DFT results

When an unsupported (101) nanosheet comprising 8 cationic layers of orthorhombic Pca21-HfO2 (polar axis c, with 3 × (O replaced by 2 F) on each face per 36 Å² cell) is calculated with r2SCAN+rVV10 (remark: not checked against measurements; it may have no barrier to the lower form; only metastable), the layer-averaged cation Bader charge (cation layer 1, numbered from the positive face of the polarisation) is 2.69 e, the layer-averaged cation Bader charge (cation layer 2, numbered from the positive face of the polarisation) is 2.70 e, the layer-averaged cation Bader charge (cation layer 3, numbered from the positive face of the polarisation) is 2.66 e, the layer-averaged cation Bader charge (cation layer 4, numbered from the positive face of the polarisation) is 2.66 e, the layer-averaged cation Bader charge (cation layer 5, numbered from the positive face of the polarisation) is 2.66 e and the layer-averaged cation Bader charge (cation layer 6, numbered from the positive face of the polarisation) is 2.68 e.